With DFT (PBEsol), we obtain for Pd1 Sc2 Zn1 (space group Fm-3m) a density ρ of 6.120 g/cm³, an average distance from each atom to its closest neighbor of 2.846 Å, a unit cell dimension a of 6.573 Å and an avg. NN distance at the Pd site (8 neighbors) of 2.846 Å.
With DFT (PBEsol), we obtain for Co2 W1 (space group Fd-3m) (spins alternating (001) planes) a density ρ of 14.40 g/cm³ and an average distance from each atom to its closest neighbor of 2.441 Å.
Calculations on WSn2S5Se (space group Cm) with r²SCAN+rVV10 yield a density ρ of 5.398 g/cm³, an average distance from each atom to its closest neighbor of 2.472 Å, a unit cell dimension a of 13.21 Å, a b-axis lattice constant of 3.556 Å, a c of 8.876 Å and a conventional-cell β of 102.9 degrees.
Calculations on C2 Co1 Mn1 (space group Amm2) (at 6 GPa) with r2SCAN meta-GGA yield a density ρ of 6.511 g/cm³, an average distance from each atom to its closest neighbor of 1.875 Å and an avg. NN distance at the C site (2 neighbors) of 1.875 Å.
With r2SCAN meta-GGA, we obtain for Ag2 Ca3 In1 (space group P4/mmm) a density ρ of 4.783 g/cm³, an average distance from each atom to its closest neighbor of 3.214 Å, a unit cell dimension a of 3.665 Å, a c of 11.65 Å and an avg. NN distance at the In site (8 neighbors) of 3.331 Å.
Calculations on Mo3 Nb1 S1 Se7 (space group Pm) with r²SCAN+D3(BJ) yield a density ρ of 6.538 g/cm³, an average distance from each atom to its closest neighbor of 2.507 Å, a unit cell dimension a of 5.764 Å, a b-axis lattice constant of 3.328 Å, a c of 12.79 Å and a conventional-cell β of 90.13 degrees.
Calculations on Al5 As3 N2 (space group R3m) with r2SCAN meta-GGA yield a density ρ of 3.698 g/cm³, an average distance from each atom to its closest neighbor of 2.138 Å, a unit cell dimension a of 3.648 Å, a c of 45.32 Å and a first-shell ⟨d⟩ at the Al site of 2.253 Å.
Calculations on Co1 Ir1 Pb2 (space group P4/mmm) with r2SCAN meta-GGA yield a density ρ of 14.54 g/cm³, an average distance from each atom to its closest neighbor of 2.906 Å, a unit cell dimension a of 3.367 Å, a c of 6.703 Å and an avg. NN distance at the Pb site (14 neighbors) of 3.105 Å.
With r²SCAN+rVV10, we obtain for Cd3 Se1 Te2 (space group P-3m1) a density ρ of 7.120 g/cm³, an average distance from each atom to its closest neighbor of 2.945 Å, a unit cell dimension a of 4.183 Å and a first-shell ⟨d⟩ at the Cd site of 2.958 Å.
With HSE06 hybrid DFT, we obtain for Al3 O12 Sc3 W1 (space group R3) a density ρ of 4.956 g/cm³, an average distance from each atom to its closest neighbor of 1.898 Å, a unit cell dimension a of 9.087 Å, a c of 8.316 Å and an avg. NN distance at the Al site (6 neighbors) of 2.020 Å.
Calculations on Ge4 Mg1 Sr4 Zn3 (space group Imm2) with DFT (PBEsol) yield a density ρ of 4.890 g/cm³, an average distance from each atom to its closest neighbor of 2.776 Å, a unit cell dimension a of 4.395 Å, a b-axis lattice constant of 17.44 Å, a c of 7.634 Å and an avg. NN distance at the Sr site (12 neighbors) of 3.349 Å.
With r2SCAN meta-GGA, we obtain for Ca2C (space group Fm-3m) a density ρ of 2.499 g/cm³, an average distance from each atom to its closest neighbor of 2.709 Å, a unit cell dimension a of 6.257 Å and an avg. NN distance at the Ca site (4 neighbors) of 2.709 Å.
Calculations on In1 Pt2 (space group Fm-3m) (at 15 GPa) with r2SCAN meta-GGA yield a density ρ of 15.69 g/cm³, an average distance from each atom to its closest neighbor of 2.589 Å and a shortest Pt–X distance (X any atom) of 2.589 Å.
With DFT (PBEsol), we obtain for Co3 Fe3 Hf4 Mn2 (space group R-3m) a density ρ of 12.08 g/cm³, an average distance from each atom to its closest neighbor of 2.539 Å, a unit cell dimension a of 4.871 Å and a c of 23.45 Å.
Calculations on Sb3Al5N7P (space group P3m1) with r2SCAN meta-GGA yield a density ρ of 4.643 g/cm³, an average distance from each atom to its closest neighbor of 1.981 Å, a unit cell dimension a of 3.146 Å, a c of 26.25 Å and a first-shell ⟨d⟩ at the Sb site of 2.372 Å.
With DFT (PBEsol), we obtain for Mn6ZnSn (space group P-6m2) (remark: not the ground state) a density ρ of 8.732 g/cm³, an average distance from each atom to its closest neighbor of 2.442 Å, a unit cell dimension a of 5.214 Å, a c of 4.149 Å and an avg. NN distance at the Sn site (12 neighbors) of 2.643 Å.